First-principles data

Task: estimate the r2SCAN+rVV10 result for C18H20Ag2N4O6S2 [P-1, triclinic].
Answer: Ag 4d electron count per atom (filled states) 9.8, mean energy of the filled silver 4d states measured from the valence band edge -2.04 eV, C 2p electron count per atom (filled states) 2.8, mean energy of the filled carbon 2p states measured from the valence band edge -5.37 eV, O 2p electron count per atom (filled states) 4.7 and mean energy of the filled oxygen 2p states measured from the valence band edge -4.16 eV

Task: estimate the r²SCAN result for BaPtAuSn2 [P4/nmm, tetragonal].
Answer: Sn 5s electron count per atom (filled states) 1.6, centroid of the occupied Sn 5s PDOS (EF = 0) -7.41 eV, Sn 5p electron count per atom (filled states) 3.0 and centroid of the occupied Sn 5p PDOS (EF = 0) -2.88 eV

Q: What does r2SCAN+rVV10 give for C13H6F4I2N2S [P-1, triclinic]?
A: The C 2p electron count per atom (filled states) is 2.5, the mean energy of the filled carbon 2p states measured from the valence band edge is -5.55 eV, the H 1s electron count per atom (filled states) is 0.6, the mean energy of the filled hydrogen 1s states measured from the valence band edge is -6.54 eV, the N 2p electron count per atom (filled states) is 3.6 and the mean energy of the filled nitrogen 2p states measured from the valence band edge is -6.63 eV.

Task: estimate the r²SCAN result for LaPuPd2As2O2 [P4mm].
Answer: Pu 5f electron count per atom (filled states) 5.2, centroid of the occupied Pu 5f PDOS (EF = 0) -0.94 eV, Pd 4d electron count per atom (filled states) 9.2, centroid of the occupied Pd 4d PDOS (EF = 0) -3.73 eV, As 4s electron count per atom (filled states) 1.6 and centroid of the occupied As 4s PDOS (EF = 0) -11.59 eV

Q: What does r2SCAN+rVV10 give for Na3Pb2NpSe6 [C2/m, monoclinic]?
A: The Pb 6s electron count per atom (filled states) is 1.9, the centroid of the occupied Pb 6s PDOS (EF = 0) is -6.83 eV, the Pb 6p electron count per atom (filled states) is 1.6, the Np 6d electron count per atom (filled states) is 2.4, the Np 5f electron count per atom (filled states) is 3.9 and the centroid of the occupied Np 5f PDOS (EF = 0) is -0.88 eV.

Q: What does r²SCAN give for SrCaPd2In4 [Amm2]?
A: The Pd 4d electron count per atom (filled states) is 9.4, the centroid of the occupied Pd 4d PDOS (EF = 0) is -3.20 eV, the In 5s electron count per atom (filled states) is 1.2, the centroid of the occupied In 5s PDOS (EF = 0) is -5.67 eV, the In 5p electron count per atom (filled states) is 2.4 and the centroid of the occupied In 5p PDOS (EF = 0) is -2.56 eV.

Task: estimate the r²SCAN result for Sr2Pt4AuSb3 [P-4m2, tetragonal].
Answer: Sb 5p electron count per atom (filled states) 3.7 and centroid of the occupied Sb 5p PDOS (EF = 0) -3.92 eV

Task: estimate the r²SCAN result for Ba2SrAu6 [P6/mmm, hexagonal].
Answer: Ba 5p electron count per atom (filled states) 6.0, centroid of the occupied Ba 5p PDOS (EF = 0) -13.91 eV, Au 5d electron count per atom (filled states) 9.8 and centroid of the occupied Au 5d PDOS (EF = 0) -4.42 eV

Task: estimate the r2SCAN+rVV10 result for C4H6ClNO6S2 [P2_12_12_1, orthorhombic].
Answer: N 2p electron count per atom (filled states) 3.9, mean energy of the filled nitrogen 2p states measured from the valence band edge -4.81 eV, S 3p electron count per atom (filled states) 1.6, mean energy of the filled sulfur 3p states measured from the valence band edge -6.52 eV, Cl 3p electron count per atom (filled states) 5.0 and mean energy of the filled chlorine 3p states measured from the valence band edge -2.04 eV

Q: What does r²SCAN give for RbAsBrF3 [P-1, triclinic]?
A: The Rb 4p electron count per atom (filled states) is 6.0, the mean energy of the filled rubidium 4p states measured from the valence band edge is -8.97 eV, the As 4s electron count per atom (filled states) is 1.6, the mean energy of the filled arsenic 4s states measured from the valence band edge is -7.76 eV, the As 4p electron count per atom (filled states) is 1.4 and the mean energy of the filled arsenic 4p states measured from the valence band edge is -4.84 eV.

Q: What does r²SCAN give for CsCo2Se2 [I4/mmm, tetragonal]?
A: The Cs 5p electron count per atom (filled states) is 6.0, the mean energy of the filled cesium 5p states measured from the valence band edge is -9.78 eV, the Co 3d electron count per atom (filled states) is 7.7, the mean energy of the filled cobalt 3d states measured from the valence band edge is -2.51 eV, the Se 4p electron count per atom (filled states) is 4.9 and the mean energy of the filled selenium 4p states measured from the valence band edge is -3.96 eV.

Task: estimate the r²SCAN result for Sc6SnAs2Se3 [C2/m, monoclinic].
Answer: Sc 3d electron count per atom (filled states) 1.8, centroid of the occupied Sc 3d PDOS (EF = 0) -3.00 eV, Sn 5s electron count per atom (filled states) 1.4, centroid of the occupied Sn 5s PDOS (EF = 0) -7.73 eV, Sn 5p electron count per atom (filled states) 3.3 and centroid of the occupied Sn 5p PDOS (EF = 0) -2.06 eV

Task: estimate the r2SCAN+rVV10 result for KAgCu2Te2 [C2/m, monoclinic].
Answer: K 3p electron count per atom (filled states) 6.0, mean energy of the filled potassium 3p states measured from the valence band edge -15.07 eV, Ag 4d electron count per atom (filled states) 9.9, mean energy of the filled silver 4d states measured from the valence band edge -4.98 eV, Cu 3d electron count per atom (filled states) 9.8 and mean energy of the filled copper 3d states measured from the valence band edge -2.82 eV

Task: estimate the r²SCAN result for Mn3Pt12Sn [P4/mmm, tetragonal].
Answer: Sn 5p electron count per atom (filled states) 2.5 and centroid of the occupied Sn 5p PDOS (EF = 0) -5.30 eV

Task: estimate the r²SCAN result for RbTmP4O12 [P2_1/c, monoclinic].
Answer: Rb 4p electron count per atom (filled states) 6.0, mean energy of the filled rubidium 4p states measured from the valence band edge -8.06 eV, Tm 5d electron count per atom (filled states) 1.1, mean energy of the filled thulium 5d states measured from the valence band edge -3.52 eV, P 3p electron count per atom (filled states) 1.1 and mean energy of the filled phosphorus 3p states measured from the valence band edge -5.45 eV

Q: What does r2SCAN+rVV10 give for C16H15N3O6 [P1]?
A: The C 2p electron count per atom (filled states) is 2.6, the mean energy of the filled carbon 2p states measured from the valence band edge is -5.33 eV, the H 1s electron count per atom (filled states) is 0.6, the mean energy of the filled hydrogen 1s states measured from the valence band edge is -5.73 eV, the O 2p electron count per atom (filled states) is 4.6 and the mean energy of the filled oxygen 2p states measured from the valence band edge is -3.61 eV.